Computed values

Formula  Space group  Theory  Remark  Separation of the closest pair of atoms [Å]
Al4CdSSb4  R3m  hybrid DFT (HSE06)  -  2.274
CFeGe2MnSc2  Cm  DFT (PBEsol)  -  1.767
CoGe4Pt2  C2/m  DFT (r2SCAN)  -  2.387
AlFe2Pd8  C2/m  DFT (PBEsol)  -  2.603
IrPdSi2  P21/m  DFT (PBEsol)  -  2.390
Ca2LaO6Sb  P21/c  hybrid DFT (HSE06)  -  1.973
LiSSb  P21/m  DFT (r2SCAN)  -  2.436
I3InMn  C2/m  DFT (PBEsol)  not the ground state  2.613